When the reaction CH3CH2OH* → CH3CHOH* + H* on Ir(111) precovered with 7.8 CO per nm² (1.03 nm² cell) is calculated with harmonic transition-state theory on r2SCAN+rVV10//rev-vdW-DF2 (remark: the same calculation in rev-vdW-DF2 missed its lab check on clean surfaces' barriers; the layer rearranges into a higher form than its reference, and a lower one may exist), the log₁₀ of the forward rate constant k_f (s⁻¹) at 200 °C is 3.0, the log₁₀ of the forward rate constant k_f (s⁻¹) at 300 °C is 4.7, the log₁₀ of the forward rate constant k_f (s⁻¹) at 400 °C is 5.9, the log10 of the backward rate constant in site⁻¹ s⁻¹ at 300 °C and unit coverages is 5.1 and the log10(s_r) at 300 °C, with s_r the reactive sticking coefficient without blocking by the layer is -5.9.